Computed values

HfSe4Sn in P-3m1 by PBE+D3(BJ) -> cell length a 3.771 angstrom, unit-cell edge length c 12.19 angstrom
WSn2 in P6222, Sb substituting for Sn, 16.7% Sb by DFT-PBE -> cell length a 5.247 angstrom, unit-cell edge length c 7.632 angstrom, mean dopant-site bond length (CN = 10) 3.004 angstrom, relative change in mean atomic volume 1.436 %